DFT results

r²SCAN+rVV10 gives MnAcFrSe3 (space group Cmcm, #63) an unsigned on-site spin magnetic moment (Mn, w/ SOC) of 4.21 Bohr magnetons.

r2SCAN predicts that RhRu2Sc3 (space group P4/mmm, #123) has a stiffness matrix element C11 of 269 GPa, a stiffness matrix element C12 of 94.3 GPa, a stiffness matrix element C13 of 90.8 GPa, a stiffness matrix element C33 of 270 GPa, a stiffness matrix element C44 of 48.5 GPa and a stiffness matrix element C66 of 47.4 GPa.